Mg30NiFeO32 in P4/mmm, no. 123 was studied in r2SCAN+U, where its mean onsite force constant of the magnesium atoms equals 192 N/m, its mean onsite force constant of the nickel atoms equals 207 N/m, its mean onsite force constant of the iron atoms equals 199 N/m and its mean onsite force constant of the oxygen atoms equals 199 N/m. C2H2O4Pb in P212121, no. 19 was studied in r2SCAN+rVV10, where its mean onsite force constant of the lead atoms equals 88 N/m, its mean onsite force constant of the hydrogen atoms equals 216 N/m, its mean onsite force constant of the carbon atoms equals 902 N/m and its mean onsite force constant of the oxygen atoms equals 397 N/m. Within r²SCAN, YCuW2O8 in P2/c, no. 13 is found to have a mean onsite force constant of the yttrium atoms of 195 N/m, a mean onsite force constant of the copper atoms of 60 N/m, a mean onsite force constant of the tungsten atoms of 748 N/m and a mean onsite force constant of the oxygen atoms of 246 N/m. trigonal KLiSO4 was studied in r²SCAN, where its mean onsite force constant of the potassium atoms equals 35 N/m, its mean onsite force constant of the lithium atoms equals 80 N/m, its mean onsite force constant of the sulfur atoms equals 1267 N/m and its mean onsite force constant of the oxygen atoms equals 363 N/m. BaY2ZnO5 in Pnma was studied in r²SCAN, where its mean onsite force constant of the barium atoms equals 95 N/m, its mean onsite force constant of the yttrium atoms equals 240 N/m, its mean onsite force constant of the zinc atoms equals 178 N/m and its mean onsite force constant of the oxygen atoms equals 145 N/m. Within r2SCAN+rVV10, Te2Se in R3m, no. 160 is found to have a mean onsite force constant of the tellurium atoms of 83 N/m and a mean onsite force constant of the selenium atoms of 54 N/m. LaZnInS3 in Pnma, no. 62 was studied in r²SCAN, where its mean onsite force constant of the lanthanum atoms equals 109 N/m, its mean onsite force constant of the zinc atoms equals 91 N/m, its mean onsite force constant of the indium atoms equals 23 N/m and its mean onsite force constant of the sulfur atoms equals 88 N/m. Within r²SCAN, LiScP2O7 in P21 is found to have a mean onsite force constant of the lithium atoms of 56 N/m, a mean onsite force constant of the scandium atoms of 280 N/m, a mean onsite force constant of the phosphorus atoms of 1030 N/m and a mean onsite force constant of the oxygen atoms of 367 N/m. Within r²SCAN, SrSnTeO6 in P312 is found to have a mean onsite force constant of the strontium atoms of 97 N/m, a mean onsite force constant of the tin atoms of 450 N/m, a mean onsite force constant of the tellurium atoms of 748 N/m and a mean onsite force constant of the oxygen atoms of 232 N/m. Sr2Zn2Sb2O in P63/mmc, no. 194 was studied in r²SCAN, where its mean onsite force constant of the strontium atoms equals 67 N/m, its mean onsite force constant of the zinc atoms equals 100 N/m, its mean onsite force constant of the antimony atoms equals 109 N/m and its mean onsite force constant of the oxygen atoms equals 107 N/m. Within r²SCAN, Heusler NdAg2In is found to have a mean onsite force constant of the neodymium atoms of 115 N/m, a mean onsite force constant of the silver atoms of 47 N/m and a mean onsite force constant of the indium atoms of 62 N/m. Within r²SCAN, Mg5CdS6 in C2/m, no. 12 is found to have a mean onsite force constant of the magnesium atoms of 73 N/m, a mean onsite force constant of the cadmium atoms of 83 N/m and a mean onsite force constant of the sulfur atoms of 103 N/m. Ti3W(PO4)6 in R3, no. 146 was studied in r²SCAN, where its mean onsite force constant of the titanium atoms equals 390 N/m, its mean onsite force constant of the tungsten atoms equals 787 N/m, its mean onsite force constant of the phosphorus atoms equals 976 N/m and its mean onsite force constant of the oxygen atoms equals 362 N/m. Within r2SCAN+rVV10, TlCl in Cmcm, no. 63 is found to have a mean onsite force constant of the thallium atoms of 30 N/m and a mean onsite force constant of the chlorine atoms of 28 N/m. Sc4N2Se3 in C2/m was studied in r²SCAN, where its mean onsite force constant of the scandium atoms equals 180 N/m, its mean onsite force constant of the nitrogen atoms equals 215 N/m and its mean onsite force constant of the selenium atoms equals 112 N/m. Within r²SCAN, β′-MoO3 is found to have a mean onsite force constant of the molybdenum atoms of 737 N/m and a mean onsite force constant of the oxygen atoms of 264 N/m.